DFT results

Li2Si4O9 in P2, #3 | r²SCAN+rVV10 | volume: 14.0 Å³ per atom
CaB2 in P6/mmm | r²SCAN | volume: 12.2 Å³ per atom
AlMoNb2Zr2 in Amm2, #38 | r²SCAN | volume: 19.0 Å³ per atom
VCu3O4 in I-42m, #121 | r²SCAN | volume: 11.5 Å³ per atom
Tl2Pd6B in Fm-3m, #225 | PBEsol | volume: 15.3 Å³ per atom
GaScCs2Cl6 in Fm-3m, #225 | r²SCAN+rVV10 | volume: 30.2 Å³ per atom
ZnBeZr in P6_3mc, #186 | r²SCAN | volume: 15.3 Å³ per atom
CoGe in P-62m, #189 | r²SCAN | volume: 13.5 Å³ per atom
Al4OsMoLi2 in P4/mmm, #123 | PBEsol | volume: 14.0 Å³ per atom
RuMgB2 in Pnma, #62 | r²SCAN | volume: 10.9 Å³ per atom
Ba2B3S6Br in P-1, #2 | HSE06 | volume: 26.5 Å³ per atom
TiZnHo2O6 in P2_1/c, #14 | r²SCAN | volume: 11.2 Å³ per atom